DFT results

| Formula | Case | Functional | Remark | Result |
|---|---|---|---|---|
| F-precovered Ir(211) (12.8 F per nm²) with adsorbed CH3OH | cell cross-section 1.09 nm^2 | optB88-vdW//rev-vdW-DF2 | the same calculation in rev-vdW-DF2 missed its lab check on clean surfaces | adsorption energy ΔE_ads (exothermic negative) -1.70 eV; ΔΔE_ads vs. clean surface (positive = weaker binding) -0.76 eV |
| N(CH3)2-precovered (3.6 nm⁻²), Al-terminated Al3Ta(110) with adsorbed Al(CH3)3 | cell cross-section 1.4 nm^2 | RPBE//rev-vdW-DF2 | the same calculation in rev-vdW-DF2 missed its lab check on clean surfaces; it may split as it lands | adsorption energy ΔE_ads (exothermic negative) 0.27 eV |
| Zr(NMe2)4 adsorbed on bare hexagonal La2O3(0001) | coverage 0.83 per nm², intact | r²SCAN+rVV10 | not checked against measurements | adsorbate binding energy E_b (more negative = stronger binding) -2.70 eV |
| I adatom on Br-precovered, Si-terminated TaSi2(10-12) (7.9 Br/nm²) | cell cross-section 1.53 nm^2 | rev-vdW-DF2 | this method missed its lab check on clean surfaces; the surface itself rearranges; the layer rearranges into a higher form than its reference, and a lower one may exist; an adsorbed state may be short-lived; the layer has a lower arrangement that the search missed; may include a further rebuilding of the surface | adsorption energy ΔE_ads (exothermic negative) -1.72 eV; ΔΔE_ads vs. clean surface (positive = weaker binding) 1.06 eV |
| CH3 adsorbed on Al-terminated RuAl(100) precovered with 1.9 chd per nm² | 1.61 nm² cell, chd: 1,3-cyclohexadiene | r²SCAN+rVV10//rev-vdW-DF2 | the same calculation in rev-vdW-DF2 missed its lab check on clean surfaces | adsorption energy ΔE_ads (exothermic negative) -2.16 eV |
| MoF6 on bare beta-Si3N4(0001) | non-dissociative adsorption, θ = 0.67 nm⁻² | HSE06-D3//r²SCAN+rVV10 | not checked against measurements; partly dissociated, with a bond stretched by over 18%; the gap nearly closes, so it's sensitive to the cell and method; the surface is metastable, as it has a lower form; at best metastable, as a reacted form is lower in r2SCAN+rVV10 | adsorbate binding energy E_b (more negative = stronger binding) -1.72 eV |
| N2H4 adsorbate on Ru(10-15) predosed with 1.2 dmpd per square nanometre | 1.69 nm² cell, dmpd: 2,4-dimethylpentadienyl | RPBE//rev-vdW-DF2 | the same calculation in rev-vdW-DF2 missed its lab check on clean surfaces | adsorption energy ΔE_ads (exothermic negative) -0.82 eV |
| ZrCp(NMe2)3 adsorbed on bare GaN(10-10) | non-dissociative adsorption, θ = 0.55 nm⁻² | r²SCAN+rVV10 | not checked against measurements; partly dissociated, with a bond stretched by over 18% | adsorbate binding energy E_b (more negative = stronger binding) -3.85 eV |
| adsorbed OH on Si(111):F with every surface Si site bearing one F | non-dissociative adsorption, θ = 0.87 nm⁻² | RPBE-D3//r²SCAN+rVV10 | not checked against measurements; an idealized termination; a bond of the surface opens | adsorbate binding energy E_b (more negative = stronger binding) -2.29 eV |
| Sn(NMe2)4 adsorbed on bare bixbyite Y2O3(111) | non-dissociative adsorption, θ = 0.52 nm⁻² | rev-vdW-DF2//r²SCAN+rVV10 | not checked against measurements | adsorbate binding energy E_b (more negative = stronger binding) -2.39 eV |
| adsorbed SiH2I2 on Si-terminated Mo5Si3(110) | - | r²SCAN+rVV10//rev-vdW-DF2 | the same calculation in rev-vdW-DF2 missed its lab check; some starts fell apart, so it may be short-lived | adsorption energy ΔE_ads (exothermic negative) -2.10 eV; E_f [HI(g)/SiH4(g)/H2(g) reference] -3.51 eV |
| SF6 on aminated m-HfO2(001) with 3.8 nm⁻² of bridging NH2 and 3.8 nm⁻² of bridging OH | non-dissociative adsorption, θ = 0.95 nm⁻² | RPBE-D3//r²SCAN+rVV10 | not checked against measurements; the surface is metastable, as it has a lower form | adsorbate binding energy E_b (more negative = stronger binding) -0.24 eV |
| NiCp(NO) adsorbed on Al/Ni-terminated NiAl(110) precovered with 12.8 Al per nm² | cell cross-section 0.94 nm^2 | RPBE//rev-vdW-DF2 | the same calculation in rev-vdW-DF2 missed its lab check on clean surfaces; the surface itself rearranges | adsorption energy ΔE_ads (exothermic negative) -1.77 eV |
| CoCp(CO)2 adsorbed on bare rutile TiO2(110) | coverage 0.87 per nm², intact | HSE06-D3//r²SCAN+rVV10 | not checked against measurements; depends on the slab's thickness | adsorbate binding energy E_b (more negative = stronger binding) -1.18 eV |
| adsorbed CH3 on the Si-terminated (10-12) surface of NbSi2 at a preadsorbed Si coverage of 15.6 atoms nm⁻² | cell cross-section 1.53 nm^2 | r²SCAN+rVV10//rev-vdW-DF2 | the same calculation in rev-vdW-DF2 missed its lab check on clean surfaces; the surface itself rearranges; the layer rearranges into a lower form than its reference; an adsorbed state may be short-lived; the layer has a lower arrangement that the search missed; the layer is metastable | adsorption energy ΔE_ads (exothermic negative) -2.90 eV; ΔΔE_ads vs. clean surface (positive = weaker binding) -0.38 eV |
| N2 on Rh(211) with 9.4 preadsorbed NH per nm² | cell cross-section 1.07 nm^2 | r²SCAN+rVV10//rev-vdW-DF2 | the same calculation in rev-vdW-DF2 missed its lab check on clean surfaces; the slab's lower magnetic state isn't used | adsorption energy ΔE_ads (exothermic negative) -0.35 eV; ΔΔE_ads vs. clean surface (positive = weaker binding) 0.58 eV |